According to LAK on r2SCAN geometries, an O atom (bonded to 2 In and 1 Zn; to 2 In and 2 Zn without the defect; 2.79 Å from the defect) at an O vacancy holding one H (charge -1; as H on metal; the missing O was bonded to 2 In and 2 Zn; nearest metals In at 1.7 Å, In at 2.0 Å, Zn at 2.3 Å, Zn at 2.9 Å and Ga at 3.6 Å) in amorphous In-Ga-Zn-O (In:Ga:Zn = 5:1:3) (remark: such values missed their lab check; a learned potential made the glass; it may ionize in a larger cell; metals trap two of the electrons, and in HSE06 such forms are almost never as stable as charge +1) has a quadrupole coupling C_Q of ¹⁷O of 4.32 MHz.

At the r2SCAN+rVV10 on rescaled rev-vdW-DF2 geometries level, inward migration of F at the Si-terminated h-MoSi2(10-11) surface (F coverage 5.6 nm⁻² (4 per cell), least strongly bound atom, lowest-energy adsorption site → lowest-energy subsurface site (depth ≤ 2.15 Å), others stay on the surface) (remark: not checked against measurements; the saddle leads to a state with another adatom moved) shows an overall barrier (without zero-point energy) of 5.13 eV.

According to HSE06 hybrid DFT, C replacing B neighboring Be replacing B (C_{B}–Be_{B}) in h-BN (at the measured lattice, charge -1, spin 1/2, about Cs symmetry, nucleus: N with 1 C at 1.40 Å and 2 B at 1.44 to 1.46 Å, 1.4 Å from the atom with the most spin) has an isotropic ¹⁴N hyperfine coupling a of -7.23 MHz, an axial ¹⁴N hyperfine coupling b (A∥ = a + 2b) of 0.62 MHz, a quadrupole coupling eQVzz/h of ¹⁴N of 1.94 MHz, a field-gradient asymmetry η of 0.23, a net spin on the atom (in its Voronoi cell) of 0.017 electrons and a net s spin on the atom (in its PAW sphere) of -0.003 electrons.

At the transition-state theory on RPBE with r2SCAN+rVV10's prefactor level, a Si monomer on Os(0001) (remark: the same calculation in r2SCAN+rVV10 missed its lab check on barriers) shows a rate per path of hopping in the easiest direction (25 °C) of 2.8e+06 s⁻¹, a rate per path of hopping in the easiest direction (100 °C) of 5.2e+07 s⁻¹, a rate per path of hopping in the easiest direction (250 °C) of 1.5e+09 s⁻¹ and a rate per path of hopping in the easiest direction (400 °C) of 9.2e+09 s⁻¹.

At the PBEsol ΔSCF on r2SCAN geometries level, an O atom (bonded to 4 Hf at 2.11 to 2.37 Å; 3.7 Å from the defect's centre; 4.3 Å into the monoclinic HfO2(001) from the electrode's outer plane) at H on O's site (1.6 Å into the monoclinic HfO2(001) from the electrode's outer plane) in a stack of Ti3AlC(001)/monoclinic HfO2(001)/Ti3AlC(001) (remark: atoms' shifts narrowly missed their lab check; one small model of the interface; the stack's own moments are left out) shows a core-level O 1s binding-energy shift (relative to the same atom without the defect) of -0.33 eV, an initial-state part of the O 1s shift (relative to the same atom without the defect) of -0.26 eV and a final-state (screening) part of the O 1s shift (relative to the same atom without the defect) of -0.07 eV.

At the r2SCAN + Kubo-Greenwood on PBEsol geometries level, antisite disorder in Ni3Al (space group Pm-3m) (long-range order parameter 0.49, where 1 is ordered and 0 random, begun with parallel moments, atoms at rest, averaged over directions) (remark: not checked against measurements; spin-orbit coupling, which is left out, would probably raise it; any ferromagnetism of this host is weak, and may not be real; this functional tends to overestimate metals' moments) shows a residual resistivity of one spin channel alone (spin parallel to the starting moments) of 88 μΩ cm and a residual resistivity of one spin channel alone (spin antiparallel to the starting moments) of 200 μΩ cm.

According to PBEsol on HSE06 geometries, Mg replacing Hf neighboring C replacing O (Mg_{Hf}–C_{O}) in orthorhombic HfO2 (space group Pca2_1) (charge +1, spin 1/2, on the O site with 3 Hf at a mean 2.10 Å, about C1 symmetry, nucleus: Mg with 6 O at 1.96 to 2.34 Å and 1 C at 2.22 Å, part of the defect, 2.22 Å from the atom with the most spin) (remark: the electron may be partly the host's own) has a net spin on the atom (in its Voronoi cell) of 0.022 electrons.

At the r2SCAN ΔSCF on r2SCAN+rVV10 geometries level, a Si atom (in ClH2Si; bonded to 2 H and Cl, and to O of the surface) of reacted SiH2Cl2 (split into ClH2Si (on O) and Cl (on Ta)) on Ta2O5 (amorphous, 4.7 surface OH per nm²) (surface coverage 0.79 nm⁻²) (remark: its lab check passed, but had no case like this; one small patch, and a learned potential made the glass; the surface is metastable, as it has a lower form; other products may be lower) shows a core-level Si 2p3/2 binding energy (from the vacuum level of the adsorbate-free surface, calibrated to one measured line) of 106.71 eV.

According to one-shot HSE06 on r2SCAN+rVV10 orbitals and geometries, an isolated slab with 8 metal-atom layers built from bulk ferroelectric Pca21 Hf0.5Zr0.5O2 in the (101) orientation (c-axis polarization, alternating hafnium and zirconium planes, HF uptake of 3 per 37 Å² per side) (remark: not checked against measurements) has an energy of the crystal that it was cut from relative to the bulk monoclinic (P21/c) phase of 66.1 meV per cation.

According to ωB97M-V//r2SCAN+rVV10, the reaction AlBr2* + F* → Al vacancy + AlFBr2(g) at a top Al atom (originally bonded to 6 F) on sixfold-coordinated site on the α-AlF3 (01-12) surface (1.92 nm² supercell) (remark: not checked against measurements; a state may be metastable) has a desorption energy of the etch product of 4.77 eV.

At the transition-state theory on r2SCAN+rVV10 with PBEsol's prefactor level, a lone Fe adatom on stepped Hf(0001) at the B step (triangular microfacet) (remark: this method missed its lab check on barriers; the adatom is metastable, as it's lower once it enters or rearranges the surface; functionals disagree on its spin; the slab's magnetism may be an artefact) shows a rate per path of descending the step by a hop (25 °C) of 2.4e-07 s⁻¹, a rate per path of descending the step by a hop (100 °C) of 0.0017 s⁻¹, a rate per path of descending the step by a hop (250 °C) of 43 s⁻¹ and a rate per path of descending the step by a hop (400 °C) of 12000 s⁻¹.

According to HSE06 on r2SCAN geometries, a Ga atom (bonded to 5 O; 3.84 Å from the defect) at an O vacancy (charge +2; the missing O was bonded to 3 In and 1 Ga; nearest metals Ga at 1.8 Å, In at 2.1 Å, In at 2.1 Å, In at 2.6 Å and Ga at 3.8 Å) in a-InGaO (In:Ga = 2:1) (remark: such values missed their lab check; a learned potential made the glass; includes a lasting rearrangement of the glass) has a quadrupole coupling C_Q of ⁷¹Ga of 14.2 MHz.